{"compound": "YIn3S6", "space_group": "P21/m", "method": "r²SCAN", "bulk modulus [GPa]": 71}
{"compound": "Co2(AsO4)(OH)", "space_group": "Pnnm", "method": "r2SCAN+U", "mean electron mass [m_e]": 0.45}